DFT results

Task: estimate the r2SCAN result for ZrVAl intermetallic (Amm2).
Answer: energy of the cheapest swap of two unlike atoms -0.12 eV

Q: What does r2SCAN give for L12 YIn3?
A: The energy of the cheapest swap of two unlike atoms is 2.40 eV.

Q: What does r2SCAN give for La4Zn2N (lanthanum zinc nitride) (C2/m) (remark: another defect is cheaper)?
A: The energy of the cheapest swap of two unlike atoms is 1.84 eV.

Task: estimate the r2SCAN result for CaAl2 intermetallic (Imma) (elements: metals).
Answer: energy of the cheapest swap of two unlike atoms 2.69 eV

Q: What does r2SCAN give for Pt5Ga3 intermetallic (Cmmm)?
A: The energy of the cheapest swap of two unlike atoms is 0.87 eV.

Q: What does r2SCAN give for Nb2Si (niobium silicide) (I4/mcm)?
A: The energy of the cheapest swap of two unlike atoms is 4.27 eV.

Task: estimate the r2SCAN result for FeCo4Al (C2/m).
Answer: energy of the cheapest swap of two unlike atoms -0.05 eV

Q: What does r2SCAN give for MgNiSi2 (magnesium nickel silicide) (P2_1/m)?
A: The energy of the cheapest swap of two unlike atoms is 1.23 eV.

Q: What does r2SCAN give for Hf3As (hafnium arsenide) (C2/c)?
A: The energy of the cheapest swap of two unlike atoms is 3.08 eV.

Q: What does r2SCAN give for AgCuCdSiS4 (Pc) (elements: metals)?
A: The energy of the cheapest swap of two unlike atoms is 0.18 eV.

Task: estimate the r2SCAN result for Fe6SiB2 (Immm).
Answer: energy of the cheapest swap of two unlike atoms 0.27 eV

Q: What does HSE06 give for Tb2SnTe (terbium tin telluride) (R-3m) (elements: metals)?
A: The energy of the cheapest swap of two unlike atoms is 0.07 eV.